First-principles data

Formula & Symmetry & System & Functional & Remark & Result \\
\hline
rock-salt LaP & Fm-3m & - & LDA+SOC & doubtful & average DOS within approximately ±0.2 eV of the Fermi level 0.115 states/eV per atom \\
orthorhombic PtGe & Pnma, No. 62 & on the lattice of NiGe & DFT (r2SCAN) & - & average DOS within approximately ±0.2 eV of the Fermi level 0.182 states/eV per atom \\
orthorhombic Pd3AuCu4 & Pmm2, No. 25 & -3% uniaxial strain along [001], other dimensions held & DFT (PBE) & doubtful: the k-mesh, or the interpolation on it, may be too coarse & average DOS within approximately ±0.2 eV of the Fermi level 0.413 states/eV per atom \\
tetragonal MoGeSi & I4mm, No. 107 & +3% uniaxial strain along [110] & DFT (LDA) & doubtful & average DOS within approximately ±0.2 eV of the Fermi level 0.142 states/eV per atom \\
rhombohedral CdZnTe2 & R-3m, No. 166 & - & vdW-DF-C09 & - & average DOS within approximately ±0.2 eV of the Fermi level 0.457 states/eV per atom; average electron speed at the Fermi level 5.182 10⁵ m/s \\
orthorhombic Pt2GeSi & Pmm2, No. 25 & on the lattice of Ni2GeSi & WC & - & average DOS within approximately ±0.2 eV of the Fermi level 0.394 states/eV per atom; average electron speed at the Fermi level 6.784 10⁵ m/s \\
InS & Fm-3m & at 1 GPa & DFT (PBEsol) & - & average DOS within approximately ±0.2 eV of the Fermi level 0.477 states/eV per atom \\
CsCl-type ScCu & - & - & DFT (PBEsol) & - & average DOS within approximately ±0.2 eV of the Fermi level 0.675 states/eV per atom; modulus of rigidity (Hill average) 42.29 GPa; VRH Young's modulus 110.8 GPa; C11 138.3 GPa; C12 76.85 GPa; C44 52.37 GPa \\